| crystal | system | functional | remark | result |
|---|---|---|---|---|
| CH3C(CH)CH2* → CH3C(CH)CH* + H* on Al/Ir-terminated IrAl(110) | - | r2SCAN+rVV10//rev-vdW-DF2 | not checked against measurements | surface reaction energy ΔE, each adsorbate in its own cell -0.33 eV |
| otherwise clean Si(001)-2×1 with its in-plane lattice constant strained by −1.5% | reaction Cl* + H* → HCl(g) (recombinative desorption) at neighbouring atoms of two dimers in one row (Si-Cl and Si-H), 2.29 nm² cell | r2SCAN+rVV10 | not checked against measurements; a state with two lone dangling bonds may have a lower, spin-polarized form | overall reaction energy, products separated 2.72 eV |
| Cu(111) surface reaction cyclo[CH(O)CH2CH2CHCHCH2CH2CH]* → 1,5-cyclooctadiene* + O* | cod: 1,5-cyclooctadiene | RPBE//rev-vdW-DF2 | not checked against measurements | surface reaction energy ΔE, each adsorbate in its own cell -0.04 eV |
| elementary step cyclo[CH(CH3)CH2CH2CH2CH2]* → cyclo[C(CH3)CH2CH2CH2CH2]* + H* on the Al/Sc-terminated Al3Sc(111) surface | - | RPBE//rev-vdW-DF2 | not checked against measurements | surface reaction energy ΔE, each adsorbate in its own cell 0.87 eV |
| OH-terminated amorphous Al2O3 (7.2 OH nm⁻²) | reaction MoOF4 → MoOF3* + F* at a full inhibitor layer of (dimethylamino)trimethylsilane (bound by SiMe3(NMe2) + H* → SiC3H9* + C2H7N; 2.7 per nm²), 1.11 nm² cell | HSE06-D3(BJ)//r2SCAN+rVV10 | not checked against measurements; one patch of a glass that a learned potential made; the slab has a lower form | final-state energy with products adsorbed, relative to reactants at infinite separation -0.09 eV |
| the reaction CH2NH* → CHNH* + H* on Si-terminated Mo3Si(110) | - | RPBE//rev-vdW-DF2 | not checked against measurements | surface reaction energy ΔE, each adsorbate in its own cell 0.61 eV |
| Langmuir–Hinshelwood step cyclo[C(C(CH)(CH3))CHCHC(CH3)CHCH](a) + O(a) → cyclo[C(C(C)(CH3))CHCHC(CH3)CHCH](a) + OH(a) over Ru(0001) | - | RPBE//rev-vdW-DF2 | not checked against measurements | surface reaction energy ΔE, each adsorbate in its own cell 0.44 eV |
| Mo(CH3)F4* fragmentation step giving MoF4* + CH3* on an Mo(110) slab | - | RPBE//rev-vdW-DF2 | this method puts whole depositions too far uphill | surface reaction energy ΔE, each adsorbate in its own cell -0.69 eV |
| β-Si3N4(0001) surface with 6.0 NH2/nm² and 6.0 NH/nm² | reaction N-SiH(NMe2)2* + NH2 → N-Si(NMe2)2* + NH3 (hydrogen abstraction by a radical; following N-H* + SiH(NMe2)3 → N-SiH(NMe2)2* + HNMe2; the grafted Si is bonded to one NH of the surface), 1.50 nm² cell | r2SCAN+rVV10 | not checked against measurements | reaction energy after byproduct desorption, relative to the separated reactants -0.72 eV; overall reaction energy at the most favourable site found (isolated reactants → isolated products) -0.77 eV; reaction energy from isolated reactants to adsorbed products (before desorption) -1.01 eV; desorption energy of the gas-phase product 0.29 eV |
| the reaction Al(N(CH3)2)3* + TiCpCl3* → Al(N(CH3)2)3Cl* + TiCpCl2* on Al-terminated γ-TiAl(110) | - | r2SCAN+rVV10//rev-vdW-DF2 | this method puts whole depositions too far uphill; the energy of spin polarization is rev-vdW-DF2's; the slab's lower magnetic state isn't used | surface reaction energy ΔE, each adsorbate in its own cell -1.06 eV |
| monoclinic HfO2(-111) with hydroxyl coverages of 2.3 OH/nm² (terminal) and 2.3 OH/nm² (bridging) | reaction O-H* + O-HfBr3* → (O)2HfBr2* + HBr (later ligand exchange; following O-H* + HfBr4 → O-HfBr3* + HBr; the grafted Hf is bonded to two O and one OH of the surface), 1.31 nm² cell | HSE06-D3(BJ)//r2SCAN+rVV10 | not checked against measurements; other bonds change too | overall reaction energy, products separated 2.63 eV; reaction energy with products still adsorbed 1.96 eV; desorption energy of the gaseous product 0.66 eV |
| elementary step SiF4* → SiF3* + F* on Si-terminated MoSi2(112) (tetragonal phase) at an initial F* coverage of 14.5 nm⁻² | 1.24 nm² cell | rev-vdW-DF2 | not checked against measurements; the surface itself rearranges; the layer rearranges into a lower form than its reference; the layer rearranges into a higher form than its reference, and a lower one may exist; an adsorbed state may be short-lived; the layer has a lower arrangement that the search missed; may include a further rebuilding of the surface | surface reaction energy ΔE, each adsorbate in its own cell 1.10 eV |
| hydrogenated amorphous silicon nitride (SiN:H) with 20% H (modelled as Si44N62H26) | reaction Si-H + HF → Si-F + H2 of one molecule with one Si-H bond, at one 1.48 Å bond picked for a low transition state, with the attacked Si bonded to H at 1.48, N at 1.69, N at 1.72 and N at 1.78 Å, and the leaving H to 1 Si | PBE0-D3(BJ) on r2SCAN+rVV10 geometries | the same calculation in r2SCAN+rVV10 missed its lab check on reaction energies; the glass is a bond-switching model | ΔEr (free gas + empty glass → reacted glass + free gaseous byproduct, < 0 if favorable) -1.35 eV |
| bare platinum(111) | reaction SiMe2(NMe2)2 → C6H17N2Si* + H* (by C-H scission; SiMe2(NMe2)2 = bis(dimethylamino)dimethylsilane), 1.07 nm² cell | r2SCAN+rVV10 | not checked against measurements; its electronic state is in doubt | final-state energy with products adsorbed, relative to reactants at infinite separation -2.44 eV |
| CHCCCHCHC* fragmentation step giving CCHCHC* + CHC* on an Rh(211) slab | - | r2SCAN+rVV10//rev-vdW-DF2 | not checked against measurements; the slab's lower magnetic state isn't used | surface reaction energy ΔE, each adsorbate in its own cell -0.87 eV |
| bare W(110) | reaction C6H13S* + H2 → HexSH + H* at a full inhibitor layer of hexanethiol (bound by HexSH → C6H13S* + ½ H2; 6.1 per nm²), 1.48 nm² cell | optB88-vdW//r2SCAN+rVV10 | r2SCAN+rVV10 missed its lab check on layers' densities and losses; the reference surface relaxed to a lower form | net reaction energy with reactants and products at infinite separation 2.25 eV |
| fragmentation of adsorbed CH3OH into CH3 and OH adspecies on Al-terminated Al3Ti(110) | - | RPBE//rev-vdW-DF2 | not checked against measurements | surface reaction energy ΔE, each adsorbate in its own cell -1.21 eV |
| reaction C5H6* → C5H5* + H* on the Si-terminated TaSi2(10-12) surface | - | RPBE//rev-vdW-DF2 | not checked against measurements | surface reaction energy ΔE, each adsorbate in its own cell 0.08 eV |
| reaction Co(Cp)* + O* → Co(cyclo[CCHCHCHCH])* + OH* on Co(0001) | - | RPBE//rev-vdW-DF2 | this method puts whole depositions too far uphill | surface reaction energy ΔE, each adsorbate in its own cell 1.08 eV |
| the reaction RuHF4* → RuF4* + H* on Al-terminated RuAl(100) | - | r2SCAN+rVV10//rev-vdW-DF2 | this method puts whole depositions too far uphill | surface reaction energy ΔE, each adsorbate in its own cell -0.15 eV |
| otherwise hydrogen-covered silicon (110) surface | reaction Ge2H6(g) → GeH3* + GeH3* (dissociative adsorption) at two bonded surface atoms (bare Ge and bare Ge), 1.25 nm² cell | HSE06-D3(BJ)//r2SCAN+rVV10 with a CCSD(T) cluster correction | not checked against measurements; other bonds change too; the product isn't quite the equation's | E_rxn (product vs. separated reactants) -0.71 eV |
| clean TiN(100) | reaction Zr(NMe2)4 → C8H23N4Zr* + H* (by C-H scission, with the H going to the surface's N; Zr(NMe2)4 = tetrakis(dimethylamido)zirconium), 1.16 nm² cell | rev-vdW-DF2//r2SCAN+rVV10 | not checked against measurements | final-state energy with products adsorbed, relative to reactants at infinite separation -1.50 eV |
| hydroxylated monoclinic ZrO2(001), with 7.5 bridging OH per nm² | reaction O-H* + Zr(NMe2)4 → O-Zr(NMe2)3* + HNMe2 (first ligand exchange), 1.07 nm² cell | HSE06-D3(BJ)//r2SCAN+rVV10 | not checked against measurements; other bonds change too | net reaction energy including product desorption, from separated reactants to separated products -3.01 eV; reaction energy from separated reactants to adsorbed products, before desorption -3.03 eV |
| OH-terminated amorphous Ta2O5 (4.7 OH nm⁻²) | reaction [C4H9S]* + HfCl4 → Cl* + [C4H9S]HfCl3 at a full inhibitor layer of butanethiol (bound by BuSH + OH* → C4H9S* + H2O; 3.1 per nm²), 1.27 nm² cell | rev-vdW-DF2//r2SCAN+rVV10 | not checked against measurements; one patch of a glass that a learned potential made; the slab has a lower form | net reaction energy with reactants and products at infinite separation 0.77 eV |